{"formula": "(110)-oriented Ga4 Ir3 Pt1 surface", "sg": "P4/mmm, no. 123", "case": "6.2-Å-thick slab", "xc": "HISS", "theoretical energy band gap [eV]": 0.00}
{"formula": "cupric oxide (CuO)", "sg": "P42/mmc, no. 131", "case": "Mo_Cu, 1 out of 16", "xc": "r2SCAN+rVV10", "remark": "doubtful: it includes the strain energy of another functional's geometry", "ΔE_sub [eV]": -2.05}
{"formula": "Ag2 In2 Pd1 Sc1", "sg": "I4/mmm, no. 139", "xc": "PBEsol", "theoretical energy band gap [eV]": 0.00}
{"formula": "Cu1 In3 Pd12", "sg": "P4/mmm, no. 123", "case": "Hg_In (site 1 of 2), 1 out of 6", "xc": "r2SCAN-L", "remark": "doubtful: it includes the strain energy of another functional's geometry", "ΔE_sub [eV]": 1.38}
{"formula": "Ba2 Cu3 Mg1 Sb4", "sg": "C222, no. 21", "case": "Au_Cu (4-fold site), 1 out of 9", "xc": "BEEF-vdW", "density of states N(E) averaged over approximately EF ± 0.4 eV [states/eV per atom]": 0.173}
{"formula": "Rh4 Sn5", "sg": "Fmmm, no. 69", "xc": "r2SCAN", "a-axis lattice constant [angstrom]": 5.661, "unit cell dimension b [angstrom]": 9.635, "c [angstrom]": 25.73}
{"formula": "(101)-oriented Ir1 Ta4 surface", "sg": "I4/m, no. 87", "case": "9.0-Å-thick slab", "xc": "vdW-DF2", "density of states N(E) averaged over approximately EF ± 0.2 eV [states/eV per atom]": 0.884}
{"formula": "Al1 S8 V4", "sg": "F-43m, no. 216", "case": "Br_S (4-fold site), 1 out of 16", "xc": "r2SCAN", "remark": "doubtful", "a-axis lattice constant [angstrom]": 9.814, "relative variation of the volume per atom [%]": 5.702}
{"formula": "(010)-oriented S5 Se1 Sr6 surface", "sg": "C2/m, no. 12", "case": "19.1-Å-thick slab", "xc": "r2SCAN+rVV10", "conduction band minimum below the vacuum level [eV]": 1.83}
{"formula": "Ca1 H6 N3 Rb1", "sg": "C2/c, no. 15", "case": "V_N (q = 0) (4-fold site), supercell size: 44 atoms, reference: pure elements", "xc": "PET-OMat-S (machine-learned potential)", "remark": "doubtful: it relaxed to a cell whose proportions differ from the given one's by over 8%", "defect formation enthalpy ΔHf [eV]": 1.57}
{"formula": "Cu1 Eu1 Ga2", "sg": "Cmcm, no. 63", "xc": "MACE-MPA-0 (machine-learned potential)", "arithmetic mean of the Voigt and Reuss shear moduli [GPa]": 25.48, "polycrystalline Young's modulus (Hill) [GPa]": 66.10, "Γ-point frequency of the computational cell's topmost phonon branch [1/cm]": 190.8, "νH": 0.297, "longitudinal wave speed cL in a polycrystal [km/s]": 3.455, "shear sound speed (polycrystalline) [km/s]": 1.856}
{"formula": "Sr3Au2Sn2", "sg": "C2/m", "xc": "HSE06", "density of states N(E) averaged over approximately EF ± 0.4 eV [states/eV per atom]": 0.378}
{"formula": "CrSnO4", "sg": "I-4m2", "xc": "r2SCAN", "E_form [eV/atom]": -1.87}
{"formula": "(11-20)-oriented B4 magnesium sulfide surface", "case": "6.0-Å-thick slab", "xc": "HSEsol", "ionization potential [eV]": 6.88}
{"formula": "Al4 Ga1 In1 N2 P4", "sg": "Cm, no. 8", "xc": "PBEsol", "E_form [eV/atom]": -0.55}
{"formula": "uranium dialuminide (UAl2)", "sg": "Fd-3m, no. 227", "case": "Lu_U, 1 out of 8", "xc": "r2SCAN", "density of states N(E) averaged over approximately EF ± 0.4 eV [states/eV per atom]": 1.343, "electron spin polarization in an energy window around EF [%]": 57.53, "total spin magnetic moment of the cell [μB]": 20.89, "maximum spin magnetic moment on a single atom [μB]": 2.545}
{"formula": "monoclinic Ga2S3", "sg": "Cc", "case": "Au substituting for Ga (site 1 of 2), 1 in 24", "xc": "BLYP", "remark": "doubtful: it includes the strain energy of another functional's geometry", "ΔE_sub [eV]": 3.00}
{"formula": "CoCu7", "sg": "P2/m", "case": "Ni substituting for Cu (site 4 of 5), 1 in 28", "xc": "r2SCAN", "ΔE_sub [eV]": -0.01}
{"formula": "(100)-oriented Al3 Ga2 Mg2 surface", "sg": "C2/m, no. 12", "case": "9.5-Å-thick slab", "xc": "LDA", "remark": "doubtful: it includes the strain energy of another functional's geometry", "surface energy γ [J/m2]": 0.85}
{"formula": "(110)-oriented Ag4 In1 Sc5 surface", "sg": "P4/mmm, no. 123", "case": "7.2-Å-thick slab", "xc": "r2SCAN+SOC", "density of states N(E) averaged over approximately EF ± 0.2 eV [states/eV per atom]": 1.001}
{"formula": "In3 P1 Sb2", "sg": "P-3m1, no. 164", "xc": "PET-MAD-S 1.6 (machine-learned potential)", "lowest zone-center optical phonon frequency (negative if imaginary) [1/cm]": 53.54}
{"formula": "Ca2 Ga4 Si1 Zn3", "sg": "C222, no. 21", "xc": "r2SCAN", "a-axis lattice constant [angstrom]": 5.815, "unit cell dimension b [angstrom]": 5.822, "c [angstrom]": 10.99}
{"formula": "K1 O6 Ti3", "sg": "P21/m, no. 11", "xc": "r2SCAN", "shortest interatomic distance [angstrom]": 1.834}
{"formula": "lanthanum zirconate (La2Zr2O7)", "sg": "Fd-3m, no. 227", "case": "Lu_Zr, 1 out of 8", "xc": "HISS", "remark": "doubtful: the cell isn't fully relaxed", "theoretical widest gap in the density of states around EF [eV]": 5.493, "theoretical occupied-unoccupied gap [eV]": 0.168, "total spin magnetic moment of the cell [μB]": 1, "maximum spin magnetic moment on a single atom [μB]": 0.294}